{"formula": "W (110), bare", "case": "reaction benzotriazole → C6H4N3* + H* (by C-H scission), supercell area of 1.13 nm²", "xc": "r2SCAN+rVV10", "Bader charge of the reacting W atom at the transition state [e]": 0.28, "Bader charge of the reacting C atom at the transition state [e]": -0.41, "Bader charge of the reacting H atom at the transition state [e]": -0.10}
{"formula": "a-WO3 surface (4.1 OH nm⁻²) representing the native oxide of tungsten", "case": "reaction Hf(OtBu)4 → Hf(OtBu)3* + OtBu* (Hf(OtBu)4 = tetrakis(tert-butoxo)hafnium), supercell area of 1.46 nm²", "xc": "r2SCAN+rVV10", "remark": "one patch of a glass that a learned potential made", "Bader charge of the reacting W atom at the transition state [e]": 3.10, "Bader charge of the reacting Hf atom at the transition state [e]": 2.64}
{"formula": "OH-covered a-SiO2 with 4.1 OH nm⁻²", "case": "reaction O-H* + O-WCl4* → (O)2WCl3* + HCl (later ligand exchange; following O-H* + WCl5 → O-WCl4* + HCl; the grafted W is bonded to one O and one OH of the surface), surface supercell of 1.45 nm²", "xc": "r2SCAN+rVV10", "remark": "one patch of a glass that a learned potential made", "Bader charge of the reacting W atom at the transition state [e]": 2.56, "Bader charge of the reacting Cl atom at the transition state [e]": -0.51}
{"formula": "bare tetragonal W2N(001), of the β-Mo2N type", "case": "reaction SiMe3(NMe2) → C5H14NSi* + H* (by C-H scission, on the surface's metal atoms; SiMe3(NMe2) = (dimethylamino)trimethylsilane), 1.46 nm² cell", "xc": "r2SCAN+rVV10", "remark": "a structure isn't fully relaxed; the slab has a lower form", "Bader charge of the reacting W atom at the transition state [e]": 1.11, "Bader charge of the reacting C atom at the transition state [e]": -1.06, "Bader charge of the reacting H atom at the transition state [e]": -0.07}